Simulation summary

- CHNH2* on Hf/N-terminated HfN(100): RPBE//rev-vdW-DF2 (remark: the same calculation in rev-vdW-DF2 missed its lab check) formation energy (against CH4(g), NH3(g) and H2(g)) 2.33 eV
- amorphous indium gallium oxide (1:2 In:Ga) with one O replaced by Cl, site: O, original coordination: 2 Ga (1.94, 1.97 Å) + 1 In (2.19 Å), Fermi level: CBM, reference states: ½Cl2 and ½O2: DD-PBE0 (remark: a learned potential made the glass; not checked against measurements; one site in one model; includes a lasting rearrangement of the glass) formation energy (charge -1) 2.36 eV